Calculated properties

With PBEsol ΔSCF on r2SCAN+rVV10 geometries, we obtain for a surface Ni atom (bonded to 4 Si, and to 2 C of the adsorbate; 0.2 Å above the adsorbate-free surface's top heavy atom) beside intact adsorbed CoCp(CO)2 on clean NiSi(010) slab (Miller indices referred to the Pnma cell with b shortest) (coverage 0.89 per nm²) (remark: its lab check passed, but had no case like this; the thin slab distorts; the surface is metastable, as it has a lower form; partly dissociated, with a bond stretched by over 18%; a bond of the surface opens) an EB(Ni 2p3/2) − EB(substrate Ni 2p3/2) of -0.61 eV.